{"formula": "sapphire (Al2O3)", "case": "Sc-on-Al substitution, lowest-energy configuration for each charge state", "xc": "HSEsol", "remark": "not checked against measurements", "V_rel (q = -1, EF = VBM) [Å3]": 10.2, "charge-state -1 relaxation volume, Fermi level pinned to the conduction band edge [Å3]": 2.2}